First-principles data

Compound	Space group	System	measured	Method	Remark	Result
Ga8Fe17Ta7	I4mm	-	-	r2SCAN	-	total magnetic moment per atom 0.07 Bohr magnetons per atom
ScMnPd2	P4/mmm	(110) surface	-	r2SCAN	-	work function Φ 4.00 eV
MoCoHg2O6	P1	-	-	r²SCAN+U	-	calculated lowest direct bandgap 2.01 eV
InMgSbTe	R3m	-	-	G0W0@r²SCAN	-	Nv*K* (holes, G_0W_0) 2.2; G₀W₀ quasiparticle hole mass in the direction of smallest mass 0.16 m_e; one-shot GW effective mass of holes in the heaviest direction 3.48 m_e; assured hole Fermi-surface complexity factor Nv*K* at the G₀W₀ level 2.2; assured hole DOS mass mdh from single-shot GW 0.39 m_e
Zr5NbN5H2	R3m	-	-	r2SCAN	-	shear modulus of elasticity 119 GPa; Young modulus 306 GPa
MoN	P-6m2	-	MoN (hexagonal): density = 9.2 g/cm³ (298 K)	r2SCAN	-	ρ_calc 9.11 g/cc; energy above the convex hull of competing phases 68 meV per atom; cohesive energy 5.69 eV/atom; DOS at EF 0.43 per eV per atom
ZnMnS2	Pmc21	(120) surface	-	r2SCAN	-	E_surf 0.53 J m⁻²
(010) Sc3As2Se surface	Immm	-	-	r2SCAN	-	work function Φ 3.40 eV
PtTe	P-3m1	-	-	r²SCAN+D4	-	ρ_calc 11.33 g/cc; energy above the convex hull of competing phases 18 meV per atom; DOS at EF 0.47 per eV per atom
HgPdEr	P-62m	-	-	r2SCAN	-	E_form -0.78 eV/atom
RuSr4Si	P4/nmm	-	-	PBEsol	-	ρ_calc 3.51 g/cc; DOS at EF 1.09 per eV per atom
ordered Sr0.5Ca0.5BrF	P4mm	-	-	r²SCAN+rVV10	-	E_form -3.37 eV/atom
Pt2Mo-type MoNi2	Immm	spin-orbit: if heavy	-	r2SCAN	-	300 K nanowire resistivity for a square cross section 8 nm on a side 15.7 uOhm cm
wurtzite Ge0.5Si0.5	-	-	-	r2SCAN	-	ρ_calc 3.93 g/cc; energy above the convex hull of competing phases 28 meV per atom; cohesive energy 4.25 eV/atom
SrMgTe2O6	P2_1/c	-	-	a fit to the RPA's screening (on r²SCAN's bands)	-	inverse screening length μ 1.34 Å⁻¹
Zn3Co	R3	-	-	r2SCAN	-	bulk modulus 122 GPa
Th2SBr2	R-3m	-	-	r²SCAN+rVV10	-	bulk modulus 36 GPa
AlGaAuCuTe4	I-4	-	-	HSE06	-	total magnetic moment per atom 0.00 Bohr magnetons per atom
TaTi3HfN5	Cm	-	-	isotropic Eliashberg theory in r²SCAN	-	isotropic Eliashberg Tc 13.8 K
TaCuO3	R-3c	-	-	r²SCAN+U	-	ρ_calc 8.78 g/cc
RuWTa4	Cmmm	-	-	r2SCAN	-	volume 16.8 Å^3/atom
LaY3BiTe3	Pm-3m	-	-	r2SCAN	-	total magnetic moment per atom 0.00 Bohr magnetons per atom
Be7C2N2	P-4m2	-	-	HSE06	-	calculated bandgap energy 2.77 eV
Al2AuMgLiO5	P2_1/m	-	-	HSE06	-	calculated lowest direct bandgap 2.54 eV; calculated Eg (with SOC) 2.39 eV
Sr4MgPd	F-43m	-	-	r2SCAN	the magnetic order is undecided	largest atomic magnetic moment 0.08 Bohr magnetons; saturation magnetization 0.03 T; absolute DOS spin polarization at EF 24 %
LaSbTe3	Pnma	-	-	rev-vdW-DF2	-	volume 31.9 Å^3/atom
Sb3O6B	P6_3/m	-	-	HSE06	without LO-TO splitting	highest phonon wavenumber at q = 0 (without LO–TO splitting) 1321 1/cm
Ni3Hg2O8	C2/m	-	-	r²SCAN+U	-	bulk modulus 154 GPa
Tl2Sc5O2	P4/mmm	-	-	r2SCAN	-	total magnetic moment per atom 0.00 Bohr magnetons per atom
Na6Tb8O18	P2_1/c	-	-	r²SCAN0	4f levels left out	calculated lowest direct bandgap 6.08 eV
MnNaB4	Pbam	-	-	r2SCAN	-	ρ_calc 3.61 g/cc; cohesive energy 4.91 eV/atom; DOS at EF 0.117 per eV per atom
Ir3LuTe2	P-3m1	-	-	r²SCAN+D4	-	ρ_calc 13.66 g/cc; energy above the convex hull of competing phases 683 meV per atom; DOS at EF 0.60 per eV per atom